formula; space group; method; remark; formation energy per atom [eV atom⁻¹]
Al₃In₂P₄Sb; P1; WC; doubtful: it includes the strain energy of another functional's geometry; -0.4
CaCuO2; P4/mmm; RPA@r²SCAN; -; -2.0
WNbCN; Pmma; DFT-PBEsol; -; -0.5
Ba2AuAs; Fm-3m; PBEsol+D3(BJ); -; -1.0